## TaN (P-62m), Cd_Ta, lowest of the nonequivalent sites, elemental-reference or zero-vacancy-energy bounds for the rich limits, equilibrium with other compounds disregarded
PBEsol on r²SCAN geometries results
remark: not checked against measurements; may not be converged with the cell's size
defect formation energy of dissolved Cd, Ta-rich chemical potentials, bulk Cd reference: 4.17 eV
defect formation energy of dissolved Cd, N-rich chemical potentials, bulk Cd reference: 1.48 eV

## interstitial Co atom in amorphous SiOC with 9% C and no H, q = -1, E_F = E_g/2 above the VBM, average of the lowest-energy sites of all cells
r²SCAN+rVV10 on r²SCAN geometries results
remark: not checked against measurements; the glass is a bond-switching model
heat of solution relative to bulk Co: 3.27 eV
solution energy relative to a free cobalt atom: -1.63 eV

## PtAl₂ (Fm-3m), Bi_Pt
optB86b-vdW on r²SCAN geometries results
remark: not checked against measurements
Bi impurity formation energy, referenced to bulk Bi and bulk Pt: 3.20 eV

## W₂C (P-31m), La_W
r²SCAN results
remark: not checked against measurements
La impurity formation energy, referenced to bulk La and bulk W: 3.19 eV

## a-MgAl₂O₄, one N2 molecule, most favorable site in one cell, center to nearest glass atom 2.54 Å before insertion, shortest contact after insertion 2.45 Å for N–Mg
rev-vdW-DF2 on r²SCAN+rVV10 geometries results
remark: not checked against measurements; a learned potential made the glass
E(host + dissolved gas) − E(host) − E(free gas): 0.58 eV

## Ta5N6 (P63/mcm), Pt on Ta's site, the lowest of the inequivalent sites
r²SCAN results
remark: not checked against measurements; the ideal crystal is unstable in this method
Pt impurity formation energy, referenced to bulk Pt and bulk Ta: 4.39 eV

## Mo3Si (Pm-3n), V on Si's site, rich limits set by the pure elements or spontaneous vacancies, ignoring other compounds
r²SCAN results
remark: not checked against measurements
defect formation energy of dissolved V, Mo-rich chemical potentials, bulk V reference: 0.19 eV
defect formation energy of dissolved V, Si-rich chemical potentials, bulk V reference: 1.51 eV

## Ta₂AlC (P6₃/mmc), Na_Ta
optB86b-vdW on r²SCAN geometries results
remark: not checked against measurements
Na impurity formation energy, referenced to bulk Na and bulk Ta: 3.02 eV

## Ta₂N (P-31m), P trapped at a vacancy of Ta, P at Ta vacancy, 5 Ta and 1 N neighbours, host N displaced off lattice sites, vacancy formation included, P2 gas and elemental Ta references
PBEsol on rescaled r²SCAN geometries results
remark: not checked against measurements
E_sol (no ZPE): 1.43 eV
E_sol incl. r2SCAN ZPE: 1.48 eV

## RuSi (Pm-3m), Sb_Ru, element-rich limits at μ_i = μ_i(pure element) or where a vacancy formation energy reaches zero, other compounds neglected
PBEsol on r²SCAN geometries results
remark: not checked against measurements; may not be converged with the cell's size
defect formation energy of dissolved Sb, Ru-rich chemical potentials, bulk Sb reference: 5.97 eV
defect formation energy of dissolved Sb, Si-rich chemical potentials, bulk Sb reference: 5.05 eV

## HfC (Fm-3m), Si_C
r²SCAN results
remark: not checked against measurements
dissolution energy of Si with bulk Si and diamond as reference states: 3.41 eV

## NbC (Fm-3m), Rh on C's site
optB86b-vdW on r²SCAN geometries results
remark: not checked against measurements
dissolution energy of Rh with bulk Rh and diamond as reference states: 3.39 eV

## additional silver atom in the amorphous Al₂O₃ matrix, q = -1, E_F = E_g/2 above the VBM, average of the lowest-energy sites of all cells
DD-PBE0 on r²SCAN geometries results
remark: not checked against measurements; a learned potential made the glass; the glass settled further in some cells
solution energy relative to a free silver atom: 1.99 eV

## NiSi₂ (Fm-3m), Zn_Si, element-rich limits at μ_i = μ_i(pure element) or where a vacancy formation energy reaches zero, other compounds neglected
PBEsol on r²SCAN geometries results
remark: not checked against measurements
defect formation energy of dissolved Zn, Ni-rich chemical potentials, bulk Zn reference: -0.95 eV
defect formation energy of dissolved Zn, Si-rich chemical potentials, bulk Zn reference: -0.27 eV

## a-SnO₂, one He atom, most favorable site in one cell, center to nearest glass atom 2.7 Å before insertion, shortest contact after insertion 2.71 Å for He–O
PBE0-D3(BJ) on r²SCAN+rVV10 geometries results
remark: not checked against measurements; a learned potential made the glass
E(host + dissolved gas) − E(host) − E(free gas): -0.02 eV

## additional sodium atom in the amorphous Pd₈₀Si₂₀ matrix, relaxation started from the biggest holes in the network, averaged over sites
PBEsol on r²SCAN geometries results
remark: not checked against measurements; a learned potential made the glass
heat of solution relative to bulk Na: 0.79 eV
E_sol(TS) of the lowest-barrier hop, ref. bulk Na: 1.75 eV

## a-La₂Si₂O₇, one N2 molecule, most favorable site in one cell, center to nearest glass atom 1.54 Å before insertion, shortest contact after insertion 2.73 Å for N–La
r²SCAN on r²SCAN+rVV10 geometries results
remark: not checked against measurements; a learned potential made the glass; bonds of the glass change
E(host + dissolved gas) − E(host) − E(free gas): 0.68 eV

## one Ir atom inserted into an a-C:H network containing 36% hydrogen, q = -1, E_F = E_g/2 above the VBM, average of the lowest-energy sites of all cells
r²SCAN+rVV10 on r²SCAN geometries results
remark: not checked against measurements; the glass is a bond-switching model; charge or spin leaves the guest in some cells
heat of solution relative to bulk Ir: 2.21 eV
solution energy relative to a free iridium atom: -5.36 eV

## ZrSi₂ (Cmcm), Sn_Zr
r²SCAN results
remark: not checked against measurements
Sn impurity formation energy, referenced to bulk Sn and bulk Zr: 5.22 eV

## Ni3Si (Pm-3m), interstitial Mo
RPBE on r²SCAN geometries results
remark: not checked against measurements; it pushes an atom of Ni off its site
dissolution energy of Mo, referenced to bulk Mo: 4.26 eV

## a-TiSi₂O₆, one Ne atom, most favorable site in one cell, center to nearest glass atom 2.91 Å before insertion, shortest contact after insertion 3.11 Å for Ne–O
r²SCAN on r²SCAN+rVV10 geometries results
remark: not checked against measurements; a learned potential made the glass; bonds of the glass change; counted from a lower form of the glass
E(host + dissolved gas) − E(host) − E(free gas): -0.08 eV

## V₂AlC (P6₃/mmc), Crᵢ
RPBE on r²SCAN geometries results
remark: not checked against measurements
dissolution energy of Cr, referenced to bulk Cr: 3.84 eV

## Ta4N5 (I4/m), La on Ta's site
PBEsol on r²SCAN geometries results
remark: not checked against measurements
La impurity formation energy, referenced to bulk La and bulk Ta: 2.78 eV

## NbN (P-6m2), Ga_Nb, element-rich limits at μ_i = μ_i(pure element) or where a vacancy formation energy reaches zero, other compounds neglected
RPBE on r²SCAN geometries results
remark: not checked against measurements
defect formation energy of dissolved Ga, Nb-rich chemical potentials, bulk Ga reference: 3.90 eV
defect formation energy of dissolved Ga, N-rich chemical potentials, bulk Ga reference: 1.99 eV

## additional lithium atom in the amorphous ZrB₂ matrix, relaxation started from the biggest holes in the network, averaged over sites
r²SCAN results
remark: not checked against measurements; a learned potential made the glass
heat of solution relative to bulk Li: 0.31 eV

## additional molybdenum atom in the amorphous MgSiO₃ matrix, q = +4, E_F = E_g/2 above the VBM, average of the lowest-energy sites of all cells
r²SCAN results
remark: not checked against measurements; a learned potential made the glass
heat of solution relative to bulk Mo: 4.74 eV
solution energy relative to a free molybdenum atom: -0.87 eV

## RuTi (Pm-3m), Si_Ru, element-rich limits at μ_i = μ_i(pure element) or where a vacancy formation energy reaches zero, other compounds neglected
optB86b-vdW on r²SCAN geometries results
remark: not checked against measurements
defect formation energy of dissolved Si, Ru-rich chemical potentials, bulk Si reference: 0.87 eV
defect formation energy of dissolved Si, Ti-rich chemical potentials, bulk Si reference: -0.65 eV

## HfB2 (P6/mmm), Co on B's site
optB86b-vdW on r²SCAN geometries results
remark: not checked against measurements; may not be converged with the cell's size
Co impurity formation energy, referenced to bulk Co and bulk B: 2.69 eV

## Ti₃SiC₂ (P6₃/mmc), Ir_Si
RPBE on r²SCAN geometries results
remark: not checked against measurements
Ir impurity formation energy, referenced to bulk Ir and bulk Si: 0.36 eV

## extra Sn atom in porous organosilicate dielectric (SiCOH) with 2 CH3 : 3 Si, q = +1, E_F = E_g/2 above the VBM, average of the lowest-energy sites of all cells
HSE06 on r²SCAN geometries results
remark: not checked against measurements; the glass is a bond-switching model
solution energy relative to a free tin atom: -0.88 eV

## additional molybdenum atom in the amorphous CaMgSi₂O₆ matrix, in the 0 charge state, mean over the most stable site of each cell
DD-PBE0 on r²SCAN geometries results
remark: not checked against measurements; a learned potential made the glass
solution energy relative to a free molybdenum atom: -1.60 eV

## additional molybdenum atom in the amorphous ZrO₂ matrix, q = +1, E_F = E_g/2 above the VBM, average of the lowest-energy sites of all cells
DD-PBE0 on r²SCAN geometries results
remark: not checked against measurements; a learned potential made the glass; charge or spin leaves the guest in some cells
solution energy relative to a free molybdenum atom: -3.59 eV